Computed values

AlCsSiO4 (P1) by DFT (PBEsol) => ρ 3.676 g/cm³, average nearest-neighbor distance 1.833 angstrom, lattice constant a 5.413 angstrom, lattice parameter b 9.036 angstrom, lattice parameter c 9.308 angstrom
GaYO3 (R32), in the unit cell of YAlO3 by r2SCAN meta-GGA => softest optical mode frequency at q = 0 (negative if unstable) 134.2 cm⁻¹
zinc-blende AlAs (F-43m), at 1 GPa by B3PW91 => theoretical electronic band gap 2.7 eV; vs measured: AlAs (F-43m) at ambient pressure: band gap 2.16 eV (approximate)
Pd2Au3In2Si3 (P2/m) by DFT (PBEsol) => average Si-site bond length (first coordination sphere) 2.782 angstrom